DFT results

[r2SCAN+rVV10] rhombohedral Li2CaMg2GeTe2 [R-3m]: computed band gap = 1.00 eV